Simulation summary

Task: estimate the r²SCAN+U result for Ti₂SnTaO₈ in Cmmm.
Answer: Ti 3d orbital occupancy per atom 1.9, normalized first moment of the occupied Ti 3d projected density of states about the VBM -4.69 eV, Sn 5s orbital occupancy per atom 0.6, normalized first moment of the occupied Sn 5s projected density of states about the VBM -9.08 eV, Sn 5p orbital occupancy per atom 0.8 and normalized first moment of the occupied Sn 5p projected density of states about the VBM -6.83 eV

Q: What does r²SCAN give for SrY₃Ir in P2₁/m?
A: The computed band gap including spin-orbit coupling is 0.00 eV.

Task: estimate the r²SCAN result for La4RuCd in F-43m.
Answer: Cd 4d orbital occupancy per atom 9.9 and EF-referenced center of mass of the occupied Cd 4d partial DOS -8.69 eV

Task: estimate the r²SCAN result for Ca₂Mg₁₂Al₇ in P-3.
Answer: lightness in the CIE L*a*b* color space 90, a* (CIELAB colour) 0.00, CIELAB b* -1 and chroma (C*ab) 1